Simulation summary

Within vdW-DF-cx, CuCa$_2$GaTe$_4$ [I$\bar{4}$2m, #121] is found to have a direction-averaged hole mass m$_h$ (harmonic mean) of 1.109 m₀.
C$_{14}$H$_{14}$N$_4$O$_4$ [P$\bar{1}$, #2] (at 2 GPa) was studied in rVV10 (remark: doubtful), where its direction-averaged hole mass m$_h$ (harmonic mean) equals 7.819 m₀.
C$_2$As$_2$F$_{12}$N$_2$Te$_4$ [P2$_1$/c, #14] (at 1 GPa) was studied in HSE06+D3 (remark: doubtful), where its direction-averaged hole mass m$_h$ (harmonic mean) equals 4.164 m₀.
Within HSE06, Ca$_2$PtO$_4$ [Cmmm, #65] (at 3 GPa) (remark: doubtful) is found to have a direction-averaged hole mass m$_h$ (harmonic mean) of 1.652 m₀.
Ba$_2$Al$_2$O$_5$ [P4/mmm, #123] was studied in r²SCAN (remark: doubtful), where its direction-averaged hole mass m$_h$ (harmonic mean) equals 1.038 m₀.
Within LDA, KTl3I4 [Cmmm] (remark: doubtful) is found to have a direction-averaged hole mass m$_h$ (harmonic mean) of 0.278 m₀.
Hf$_2$MoWO$_{10}$ [Pm, #6] (-0.5% biaxial strain in the (001) plane) was studied in PBEsol (remark: doubtful), where its direction-averaged hole mass m$_h$ (harmonic mean) equals 2.565 m₀.
Within r²SCAN, KZnCoH6 [P312] (at 10 GPa) is found to have a direction-averaged hole mass m$_h$ (harmonic mean) of 1.145 m₀.
Within r2SCAN+D3(BJ), BiAsSe$_3$ [R3m, #160] is found to have a direction-averaged hole mass m$_h$ (harmonic mean) of 0.722 m₀.
Within r2SCAN+D3(BJ), P4S9 [P21/c] (+2% uniaxial strain along [100]) (remark: doubtful) is found to have a direction-averaged hole mass m$_h$ (harmonic mean) of 3.589 m₀.
Within PBEsol, SbPTe2S4 [P1] (on the lattice of AsPTe2S4) is found to have a direction-averaged hole mass m$_h$ (harmonic mean) of 0.612 m₀.
Within WC, PbCd$_3$SeTe$_3$ [Pmm2, #25] (+1% biaxial strain in the (001) plane, other dimensions held) (remark: doubtful) is found to have a direction-averaged hole mass m$_h$ (harmonic mean) of 0.870 m₀.
Ba$_3$Al$_2$O$_6$ [I4/mmm, #139] was studied in rMGGAC, where its direction-averaged hole mass m$_h$ (harmonic mean) equals 1.157 m₀.
Sc2GeSe4 [Fd-3m] was studied in mBJ, where its direction-averaged hole mass m$_h$ (harmonic mean) equals 0.466 m₀.
Al$_7$PAs$_6$ [R3m, #160] (+2% biaxial strain in the (0001) plane, other dimensions held) was studied in PBEsol, where its direction-averaged hole mass m$_h$ (harmonic mean) equals 0.246 m₀, its strain energy per atom equals 9.711 meV per atom and its direction-averaged in-plane stress σ$_{ip}$ (positive for tension) equals 3.361 GPa.
Within MS0, BeGeN$_2$ [I$\bar{4}$2d, #122] is found to have a direction-averaged hole mass m$_h$ (harmonic mean) of 0.547 m₀.
CsHgTlCl$_6$ [P312, #149] was studied in HSEsol (remark: doubtful), where its direction-averaged hole mass m$_h$ (harmonic mean) equals 4.540 m₀.
RbK4AgAs2 [R-3m] was studied in PBEsol (remark: doubtful), where its direction-averaged hole mass m$_h$ (harmonic mean) equals 0.928 m₀.
Within PBEsol, AgGa$_4$AlSe$_8$ [P$\bar{4}$2m, #111] (on the lattice of AgIn4AlSe8) (remark: doubtful: the gap is so narrow that the bands may be inverted) is found to have a direction-averaged hole mass m$_h$ (harmonic mean) of 1.133 m₀.
Within r²SCAN, Ge2H2Cl4 [P21/c] (remark: doubtful) is found to have a direction-averaged hole mass m$_h$ (harmonic mean) of 2.635 m₀.
GeBr$_4$ (germanium(IV) bromide) [C2/c, #15] (at 8 GPa) was studied in r2SCAN+D3(BJ), where its direction-averaged hole mass m$_h$ (harmonic mean) equals 0.621 m₀.
Within optB86b-vdW, C$_8$H$_{12}$S$_4$ [P$\bar{1}$, #2] (remark: doubtful) is found to have a direction-averaged hole mass m$_h$ (harmonic mean) of 2.189 m₀.
Within HSE06+D3, SnTeS$_4$ [P2/m, #10] (+4.5% shear strain between [100] and [010]) (remark: doubtful) is found to have a direction-averaged hole mass m$_h$ (harmonic mean) of 0.655 m₀.
Within r2SCAN+D3(BJ), Sc$_2$STe$_2$ [Cm, #8] (remark: doubtful: the gap is so narrow that the bands may be inverted) is found to have a direction-averaged hole mass m$_h$ (harmonic mean) of 0.410 m₀.